Calculated properties

Q: What does DFT-r2SCAN give for HfCuGa [P63mc]?
A: The average volume per atom is 16.1 Å³/atom.

Task: estimate the r²SCAN+U result for Rb4NaPu3O12 [C2/m].
Answer: heat of formation -2.45 eV per atom

Q: What does DFT-r2SCAN give for Mg3NiGa3Ge2 [P-62m]?
A: The heat of formation is -0.23 eV per atom.

Q: What does r²SCAN+rVV10 give for C2H6N8O3Pb [P21/c]?
A: The E(VB) − E(VB−1) is 0.00 eV.